compound, symmetry, case, functional, remark, result
2H-WS2, P63/mmc, interstitial Mg, r²SCAN+rVV10 with HSE06 band edges, a lower state may be missing; a charge may not be stable, (2+/+) thermodynamic transition level above the valence band edge 1.24 eV; (2+/+) thermodynamic transition level below the conduction band edge 0.34 eV
glassy InGaZnO₄, -, "O atom (bonded to 2 In, 1 Ga and 1 Zn at 1.94 to 2.19 Å), defect-free, melt-quenched sample 5", LAK on r²SCAN geometries, such values missed their lab check; a learned potential made the glass, ¹⁷O C_Q 2.00 MHz
gas-phase dissociative electron attachment e⁻ + GeH2(NMe2)2 → GeH2(NMe2) + NMe2⁻, -, -, r²SCAN-D4//ωB97X-D3(BJ), not checked against measurements, thermochemical reaction threshold ΔE(0 K) 2.24 eV
AlBr⁻ + O dissociation channel of isolated AlOBr⁻, -, -, ωB97M-V//ωB97X-D3(BJ), not checked against measurements, reaction energy for dissociation at 0 K 5.75 eV
neutral Zr atom interacting with a neutral Os atom in vacuum, -, "state: lowest found, energy reference: free atoms", scalar-relativistic CCSD(T), "not checked against measurements; less sure, as one determinant describes the pair poorly", interaction energy at a separation of 0.8 Å 627.9 eV
reaction AlCpCl2* → AlCl2* + (Cp)* on Al-terminated θ-CuAl2(001), -, -, optB88-vdW//rev-vdW-DF2, this method puts whole depositions too far uphill, ΔEr (each adsorbed species calculated separately) -0.07 eV
"breaking of the Ga-N bond in a cluster model of GaN, GaCl₂(H₂O)-NH₂, on reaction with HBr in the aqueous phase", -, "with 3 extra waters treated explicitly, 1 mol L⁻¹ preassembled etchant, metal first coordinates the incoming group", ωB97M-V/C-PCM//B3LYP-D4, "this method missed its lab check; the change with temperature is unreliable; the metal has fewer neighbors than in many solids, so may react far more easily than its film; the metal may hold too few waters; ωB97M-V's barriers on metals are below measured ones", common logarithm of the transition-state theory (TST) rate per bond per second with 1 molar pre-associated etchant at 80 °C 5.1
single Re adatom on a free-standing pristine 1H-WS₂ monolayer, -, -, r²SCAN+rVV10, this method missed its lab check; a lower state that displaces an atom of the sheet isn't counted, energy relative to bulk Re at its deepest site 6.63 eV